Calculated properties

## amorphous HfO2, Cd on Hf's site
HSE06 hybrid DFT results
remark: this method missed its lab check; a learned potential made the glass
standard deviation over sites of the vertical level above valence band (charge -1 to -2): 0.32 eV